{"formula": "Ge1 Hf1 O8 Si1 Sn1", "sg": "Imm2", "xc": "MACE-MPA-0 (machine-learned potential)", "remark": "doubtful: the cell and its end members may not have kept one structure", "excess enthalpy over a mechanical mixture of Imm2 Sn₂GeSiO₈ and Imm2 Hf₂GeSiO₈ [meV per atom]": 4.143}